compound & symmetry & case & method & remark & configurational energy relative to the ordered Imm2 structure containing 29% unlike pairs [meV/atom] \\
\hline
Sn₂Si₅Ge₇ & Imm2 & Imm2 order with 43% unlike pairs & B3LYP & doubtful: it includes the strain energy of another functional's geometry & 1.187 \\
In7P5As2 & Imm2 & Imm2 order with 48% unlike pairs & DFT (PBEsol) & - & -0.378 \\
Hg₅S₂Se₂Te & C222 & - & TPSS & doubtful: it includes the strain energy of another functional's geometry & -0.188 \\